First-principles data

| formula | case | method | remark | result |
|---|---|---|---|---|
| an Al vacancy near the interface of pseudomorphic Al0.25Ga0.75N on GaN(0001) | 6.1 Å into the Al0.25Ga0.75N from interface 2, the N face, (000-1), of GaN against Al0.25Ga0.75N, at a site bonded to 4 N | HSE06 hybrid DFT | one site in one model; the defect moves or rebonds away from this site; this method missed its lab check | isotropic N-14 hyperfine coupling constant of the atom with the largest spin density, charge state +2 66.8 MHz |
| V_O–N complex near the a-SiO2/a-InGaZnO4 interface | d_int = 5.6 Å (in a-SiO2, from interface #1) | HSE06 hybrid DFT | one site in one model; this method missed its lab check | isotropic N-14 hyperfine coupling constant of the atom with the largest spin density, charge state +2 40.1 MHz |
| N interstitial near the amorphous Al2O3/amorphous InGa3Zn2O8 interface | 0.7 Å into the amorphous InGa3Zn2O8 from interface 2, bonded to 1 In + 2 O at charge +3, bonded to 1 Ga + 1 O + 2 Zn at charge -1 | HSE06 hybrid DFT | one site in one model; this method missed its lab check | isotropic N-14 hyperfine coupling constant of the atom with the largest spin density, charge state 0 36.6 MHz |
| Ga dangling bond (backed by three N) with added NH2 near the interface of HfO2 on GaN(0001) | 0.7 Å deep in GaN, interface 1, Ga-face (0001) GaN/HfO2 | HSE06 hybrid DFT | one site in one model; its depth differs with its charge; this method missed its lab check | isotropic N-14 hyperfine coupling constant of the atom with the largest spin density, charge state +1 39.9 MHz |